Simulation summary

formula & space group & functional & average DOS within approximately ±0.2 eV of the Fermi level [states/eV per atom] \\
\hline
Al4Ti & #166 & PBEsol & 0.577 \\